WGeSi (I4mm, No. 107), neutral vacancy on the Si sublattice, 27-site supercell / LDA / density of states within about 0.4 eV of the Fermi energy 0.355 states/eV per atom
MgZn4O5 (R3m, No. 160) / SevenNet-l3i5 (machine-learned potential) / K_0 130 GPa
CoNi2Si6 (I4/mmm, No. 139) / PBE / enthalpy of formation -0.41 eV per atom
α-CaH2, (010) surface plane, film thickness 5.3 Å / LDA / electron affinity (EA) 1.56 eV
NiAgAl2 (R3m, No. 160) / EAM (force field) (remark: doubtful: it relaxed to a cell whose proportions differ from the given one's by over 8%; without LO-TO splitting) / maximum zone-center phonon frequency (no LO-TO splitting) 287 cm-1
LuF3 (P-3m1, No. 164), Ba-for-Lu substitution, 1/9 substitution / PBE / lattice parameter a 3.947 Å / average distance from the impurity site to the 8 nearest atoms 2.564 Å
PbS, (001) film, with a thickness of about 15 Å / PBEsol+U / electron affinity (EA) 3.59 eV
ZrSiN2F2, (010) film, about 7 Å thick (on the ordered crystal's own axes), with Br for the outermost F / PBEsol / electron affinity (EA) 3.03 eV